When a two-dimensional structure of Sb2Se3 is calculated with r2SCAN, the CBM depth below vacuum is 4.42 eV.

When the (100) facet of GaAl4As5 (Imm2) (6.1 Å thick film) is calculated with PBEsol, the CBM depth below vacuum is 5.04 eV.

When a two-dimensional structure of Sn4SSe2Te (Pm) (2 ML) is calculated with LDA, the CBM depth below vacuum is 3.98 eV.

When the (11-20) facet of In2CS (P3m1) (5.7 Å thick film) is calculated with PBEsol, the CBM depth below vacuum is 4.57 eV.

We ran HSE06@PBE on the (110) facet of rock salt YN (6.9 Å thick film) and found that its CBM depth below vacuum is 1.64 eV.

Experiment gives ZnSe (cubic, F-43m) an electron affinity of 4.09 eV. When the (10-10) facet of wurtzite ZnSe (P6_3mc) (3.5 Å thick film) is calculated with PBE, the CBM depth below vacuum is 3.53 eV.

When a sheet of β-HfNBr (R-3m) (2 layers) is calculated with r2SCAN+rVV10, the CBM depth below vacuum is 4.24 eV.

When a sheet of In2TeS is calculated with r2SCAN (remark: doubtful), the CBM depth below vacuum is 3.85 eV.

We ran PBEsol on the (11-20) facet of Ga2AlP3 (P3m1) (5.8 Å thick film) and found that its CBM depth below vacuum is 5.16 eV.

We ran LDA on a two-dimensional structure of InTe (P6_3/mmc) (2 ML) and found that its CBM depth below vacuum is 4.45 eV.

We ran PBEsol on the (010) facet of Sn2SiGe3 (Cm) (4.3 Å thick hydrogen-passivated film) and found that its CBM depth below vacuum is 3.31 eV.

In experiments on CsI (Pm-3m), the electron affinity is 0.1 eV. We ran revPBE+D3 on the (110) facet of CsCl-type CsI (Pm-3m) (16.5 Å thick film) and found that its CBM depth below vacuum is 1.35 eV.

We ran LDA on a sheet of Pt2SSe2Te (P3m1) (1 layer) (remark: doubtful) and found that its CBM depth below vacuum is 4.61 eV.

When the (110) facet of zinc blende SiGe (13.7 Å thick hydrogen-passivated film) is calculated with LDA, the CBM depth below vacuum is 3.73 eV.

We ran HSE06@PBE on the (111) facet of antifluorite Li2O (10.7 Å thick film) and found that its CBM depth below vacuum is 0.90 eV.

When the (100) facet of TeSe (C2) (22.3 Å thick film) is calculated with PBE, the CBM depth below vacuum is 4.64 eV.